DFT results

At the r²SCAN+U+rVV10 level, rhombohedral Bi2CoSnO6 (R-3m) shows a formation energy of -1.4 eV/atom.
According to r²SCANh, monoclinic K2Cu3O4 (C2/m) has a formation energy of -1.0 eV/atom.
According to DFT-HSE06, trigonal Be15Al4O21 (P31m) has a calculated band gap of 7.4 eV.
At the r²SCAN+rVV10 level, MgSb4Te4 (R-3m) shows a calculated band gap of 0.0 eV.
At the r²SCAN+U level, orthorhombic Li3MnAl2NbO7 (Pca21) shows a largest atomic moment of 3.73 μB, a magnetisation of 0.00 T and a lead of parallel spins over the best other order of -388 meV per magnetic atom.
According to r²SCAN+U+rVV10, the (201) surface of CdMnGeO4 (Pnma) has a surface energy of 1.1 J/m2.
According to r²SCANh, ZnZrN2 (R-3m) has a formation energy of -1.0 eV/atom.
At the DFT-r2SCAN level, Cu2Zn3O4 (P-3m1) (remark: the magnetic order is undecided) shows a largest atomic moment of 0.10 μB, a magnetisation of 0.03 T and a size of the spin polarisation at Fermi level of 82 %.
According to DFT-r2SCAN, the (11-1) surface of SrTa2H6 (Cc) has a surface energy of 1.1 J/m2.
According to DFT-r2SCAN, orthorhombic HfZnSi2 (Pmma) has a density of 7.95 g/cm³, an energy above competing phases of 31 meV/atom, a cohesive energy of 4.69 eV/atom and a states at Fermi level of 0.22 per eV per atom.
According to DFT-r2SCAN, rhombohedral YCoCdZn3 (R3m) has a bulk modulus of 89 GPa.
According to DFT-r2SCAN, the (2-1-13) surface of AgTeO3 (R3) (remark: perhaps lowered by a distortion) has a surface energy of 0.2 J/m2.
According to DFT-r2SCAN, CuIr2O5 (P21) has a density of 10.33 g/cm³, an energy above competing phases of 72 meV/atom, a cohesive energy of 4.88 eV/atom and a states at Fermi level of 0.46 per eV per atom.
According to r²SCAN+rVV10, ScIn3S6 (P21/m) has a volume of 23 Å³/atom.
At the rev-vdW-DF2 level, NO2 (P1) shows a formation energy of -0.2 eV/atom.
At the r²SCAN+U+rVV10 level, monoclinic AlZrF7 (C2/m) (spin-unpolarized) shows a formation energy of -4.0 eV/atom.
According to a learned potential, on a structure that the potential relaxed and DFT didn't, tetragonal HfOH (P4/mmm) has a volume by a learned potential, on a structure that it relaxed and DFT didn't of 9.77 Å³ per atom, a formation energy by a learned potential, on a structure that it relaxed and DFT didn't of -2.131 eV per atom and an energy above rivals by a learned potential, on a structure that it relaxed and DFT didn't of 87 meV per atom.
According to DFT-r2SCAN, MnAl2 (C2/c) has a twist of the spin spiral of 450 ° per nm, a period of the spin spiral of 8 Å and an angle from collinear of the spiral's nearest spins that turn of 65 °.
At the r²SCAN+DMFT at 300 K with a fixed double counting, paramagnetic level, tetragonal NbCo2 (I4/mmm) (double counting: fixed, bands: r2scan, kelvin: 300) shows a paramagnet's gap by DMFT of 0.0 eV, a paramagnet's largest lasting local moment along one axis by DMFT of 0.51 μB and a largest instantaneous local moment along one axis by DMFT of 1.72 μB. In the lab, NbCo2 (MgCu2 type, Fd-3m) shows a band gap of 0 eV (a metal, no gap).
At the DFT-PBEsol level, a (031)-oriented surface of orthorhombic Sc2Nb3Mn9Al (Imma) shows a surface energy of 2.8 J/m2.
At the DFT-r2SCAN level, HfAl2Ge (I4/mmm) (no spin) shows a density of 7.50 g/cm³, a cohesive energy of 4.74 eV/atom and a states at Fermi level of 0.356 per eV per atom.
According to DFT-r2SCAN, rhombohedral sodium niobate (R3c) has a bulk modulus of 119 GPa. In the lab, NaNbO3 (Pbcm) shows a bulk modulus of 157.5 GPa (298 K).
At the r²SCAN+rVV10 level, KInSn4S10 (C2/m) (orbitals: In K S Sn) shows a share of In s at the top of a free layer's filled states of 0.00 %, a share of In p at the top of a free layer's filled states of 0.00 %, a share of K s at the top of a free layer's filled states of 0.00 %, a share of S s at the top of a free layer's filled states of 0.00 %, a share of S p at the top of a free layer's filled states of 98 % and a share of Sn s at the top of a free layer's filled states of 0.00 %.
According to r²SCAN+rVV10, monoclinic Y2Mg3P4 (P2/m) has a volume of 21 Å³/atom.